Computed values

rev-vdW-DF2 predicts that Tl3BiO3 (P31m) has a ΔH_f of -0.74 eV atom⁻¹.

r²SCAN+U gives WMoO6 (P2_1/c) a ΔH_f of -2.05 eV atom⁻¹.

r²SCAN gives Li4Pt3O8 (R-3m) a ΔH_f of -1.29 eV atom⁻¹.

r²SCAN gives NaLi5F6 (P-3m1) a ΔH_f of -3.11 eV atom⁻¹.